[HSE06] V2MnCoSb2 (R3m): calculated E_gap = 1.12 eV
[PBE] L12 Au3Cu(111) surface, film thickness 6.9 Å (remark: doubtful: it includes the strain energy of another functional's geometry): surface energy γ = 0.79 J/m^2
[SCAN] InGaAl2O6 (Cm) (remark: doubtful: it includes the strain energy of another functional's geometry): formation energy per atom = -2.63 eV/atom
[r²SCAN] cotunnite-type CaH2 (Pnma), (010) surface, 7.1 Å film: ionisation energy = 4.78 eV